First-principles data

Calculations on the gas-phase reaction AsH2(NMe2) → AsH + HNMe2 with transition-state theory on CCSD(T)//PBE0-D3(BJ) (remark: not checked against measurements; the products need a change of spin) yield a common logarithm of the unimolecular rate coefficient in the high-pressure limit (s⁻¹), 200 °C of -6.1, a common logarithm of the unimolecular rate coefficient in the high-pressure limit (s⁻¹), 300 °C of -2.7 and a common logarithm of the unimolecular rate coefficient in the high-pressure limit (s⁻¹), 400 °C of -0.3.
With B2GP-PLYP-D3(BJ)//ωB97X-D3(BJ), we obtain for the Cl-loss channel forming SO2⁻ in DEA to gaseous SO2Cl (remark: not checked against measurements) a 0 K thermochemical threshold energy of -0.78 eV.